Computed values

MgBi2 [C2/m], (100) surface, 10.2 Å film by HSE06 → density of electronic states g(E) within roughly 0.2 eV on either side of the Fermi level 0.439 states/eV per atom
ordered GeSe0.25Te0.75 [Pm, #6] by GW (G0W0@HSE06) (remark: doubtful) → median of the optical transition energies 1.385 eV